DFT results

CaNi5As2 (Immm) by r²SCAN => electrons per atom (filled shells, Ni 3d) 8.9, band centre from the Fermi level (filled shells, Ni 3d) -1.98 eV, electrons per atom (filled shells, As 4s) 1.7, band centre from the Fermi level (filled shells, As 4s) -12.50 eV, electrons per atom (filled shells, As 4p) 4.0, band centre from the Fermi level (filled shells, As 4p) -4.92 eV